First-principles data

- NbWC2 (Pmc21), 4 + 4 superlattice: DFT-PBEsol volume per atom 10.8 Å³ per atom
- MgZrO3 (R3c): DFT-HSE06 electron band mass 1.61 m₀
- NbVMoAl (Ama2): DFT-r2SCAN a-axis length 4.969 Å, unit-cell parameter b 6.978 Å, lattice parameter c 7.144 Å, calculated density 7.153 g/cc, average nearest-neighbour interatomic distance 2.546 Å, average nearest-neighbor distance around Mo (CN = 14) 2.896 Å
- BaSrCuO3 (Pmmn), 2 + 2 superlattice: DFT-r2SCAN (remark: doubtful) net spin moment 0.04 Bohr magnetons per atom
- HfI2Cl (Ama2): optPBE-vdW (remark: doubtful: it includes the strain energy of another functional's geometry) ΔH_f -1.43 eV atom⁻¹
- Sc4Ag2MgCu (Amm2), 1 + 1 superlattice: MACE-MPA-0 (machine-learned potential) Debye temperature Θ_D from the average sound velocity 295.3 K
- Co5Cu (P-6m2): DFT-PBEsol D(E) averaged from about 0.4 eV below to about 0.4 eV above E_F 0.960 states/eV per atom, spin polarization ratio near the Fermi energy -46.21 %, highest spin moment of any atom 1.561 μ_B
- BeHgSiGeAs4 (P2), 2 + 2 superlattice: DFT-HSE06 ΔH_f -0.14 eV atom⁻¹
- CoNiIr4Si4 (P-3m1), 2 + 2 superlattice: DFT-PBEsol ΔH_f -0.60 eV atom⁻¹
- MoSi2-type Au2Al: r2SCAN+SOC theoretical energy band gap 0.00 eV [measured: Au2Al (phase not stated): band gap 0 eV (metallic, no gap)]
- Ba3STeSe (P2/m), 1 + 1 superlattice: WC directionally averaged hole effective mass (harmonic mean) 0.359 m₀
- Hf4ZnSn (P4/mmm), 1 + 1 superlattice: DFT (LDA) ΔH_f -0.20 eV atom⁻¹